Compound	Theory	Distance to the nearest Ir atom (at its lowest site) [Å]	Height above the clean surface's outermost atom (at its lowest site) [Å]	Bader charge (at its lowest site) [e]	Magnitude of its Hirshfeld spin moment (at its lowest site) [μB]	Energy in the hcp hollow less that in the fcc hollow [eV]
isolated Ta adatom on Ir(111) under 1.5% biaxial tensile strain	r2SCAN+rVV10	2.39	1.75	1.24	0.00	-0.317